Computed values

the reaction HCOOH* → HCO* + OH* on Ru(10-15) precovered with 2.2 tmm per nm², 1.35 nm² cell, tmm: trimethylenemethane
functional: RPBE//rev-vdW-DF2
remark: the layer has a lower arrangement that the search missed; counts from the reactant's rearranged layer; the search may have missed a lower arrangement of the layer; any barrier to entering the layer is left out
energy of the activated complex relative to the reactant in the gas phase: -0.01 eV

MoOCl4* → MoCl4* + O* step on Si-terminated t-MoSi2(112) at a CH3 precoverage of 6.5 nm⁻², 1.24 nm² cell
functional: r2SCAN+rVV10//rev-vdW-DF2
remark: the same calculation in rev-vdW-DF2 missed its lab check on clean surfaces' barriers; the layer has a lower arrangement that the search missed; the saddle has no imaginary mode on a rigid slab; the surface itself rearranges; the layer rearranges into a higher form than its reference, and a lower one may exist; may include a further rebuilding of the surface; any barrier to entering the layer is left out
energy of the activated complex relative to the reactant in the gas phase: -0.29 eV